First-principles data

According to r2SCAN+rVV10, the band of the bend of OH bonded to Si (mixed with the Si-O stretch of OH bonded to Si; 2 modes per cell) at the reacting site before the step O-H* + O-HfI3* → (O)2HfI2* + HI (earlier: HfI4 binds at O-H and loses I as HI) on amorphous SiO2 with 4.1 OH per nm² (1.5 nm² cell) (remark: such values missed their lab check in r2SCAN+rVV10; one small patch, and a learned potential made the glass) has an intensity-weighted band centre (harmonic) of 910 1/cm.